Simulation summary

formula  space group  method  remark  result
CaPdGa  P$\bar{6}$2m, No. 189  r2SCAN  -  reflectivity (450 nm) 47 %; reflectivity (550 nm) 64 %; reflectivity (633 nm) 66 %; reflectivity (650 nm) 66 %
Ca2Rh4Sn3  Cmce  r2SCAN  -  EFG tensor eigenvalue V$_{zz}$ for Ca 1.67 ×10²¹ V/m²; EFG asymmetry (Ca) 0.14; absolute value of the nuclear quadrupole coupling constant of calcium 1.64 MHz; highest Ca NQR frequency 0.352 MHz
AgPbF$_6$  P$\bar{1}$, No. 2  r2SCAN  -  total magnetic moment per atom 0.0 μ_B/atom
MgPt2O6  P-31m  r2SCAN  -  reflection dip wavelength λ$_{dip}$ 600 nm; reflectivity at the bottom of the spectral dip 14 %
AgRuO$_4$  I4$_1$/a, No. 88  r2SCAN  -  logarithmic volume derivative of the magnetic moment 2.19; bulk modulus of elasticity 55.2 GPa
C$_{10}$H$_{10}$N$_4$OS  P$\bar{1}$, No. 2  r2SCAN+rVV10  -  energy above the ground-state hull 248 meV per atom; E$_{coh}$ 4.88 eV atom⁻¹; ρ$_{calc}$ 1.54 g/cm3
SrCd(SeO$_3$)$_2$  P2$_1$/c, No. 14  HSE06  -  computed energy gap 5.8 eV
Ba$_2$CuO$_2$Br  R$\bar{3}$m, No. 166  r2SCAN+rVV10  -  in-plane (ab) electron effective mass 0.85 m_e; effective mass of electrons along the crystallographic c axis 2.4 m_e
Fe$_4$Rh$_3$  I4/mmm, No. 139  r2SCAN  -  logarithmic volume derivative of the magnetic moment 0.42; bulk modulus of elasticity 203 GPa
CsRhUS$_3$  Cmcm, No. 63  r2SCAN+rVV10  -  computed band-gap energy (incl. SOC) 0.00 eV
Cs3DyEr2Te6  C2/m  r2SCAN+rVV10 shifted to the HSE06 gap  4f levels left out  computed absorption edge offset above E$_g$ 0.96 eV; direct absorption onset at α = 10 μm⁻¹ 2.94 eV; absorption coefficient at 589 nm from direct transitions 0.00 per μm; theoretical maximum power conversion efficiency of a 0.5 μm thick solar cell from direct absorption 4.1 %
IrIn$_6$Bi$_2$  Amm2, No. 38  r2SCAN+rVV10  metallic, and in good metals electrons carry most of the heat  Pugh's ductility index (B/G) 3.45; longitudinal sound velocity 3.06 km/s; shear wave velocity 1.40 km/s; mean sound speed 1.58 km/s; Debye characteristic temperature 160 K; minimum phonon thermal conductivity 0.38 W/m-K